Calculated properties

Within ωB97M-V//r2SCAN+rVV10, F2 adsorbate on a clean GaAs(110) substrate (coverage 0.74 per nm², reacted: split into F (on As) and F (on Ga), 1 F-F bond opened) (remark: the same calculation in r2SCAN+rVV10 missed its lab check) is found to have a reactive adsorption energy E_ads vs. gas-phase adsorbate (more negative = stronger binding) of -6.21 eV. BCl3 adsorbed on Si(111)-(1×1)-F with monolayer F termination of the top Si atoms (coverage 0.87 per nm², reacted: split into BFCl2 (with F from the surface, unbound) and Cl (on Si), 1 B-Cl bond opened) was studied in HSE06-D3//r2SCAN+rVV10 (remark: not checked against measurements; an idealized termination; other products may be lower), where its reactive adsorption energy E_ads vs. gas-phase adsorbate (more negative = stronger binding) equals -0.80 eV.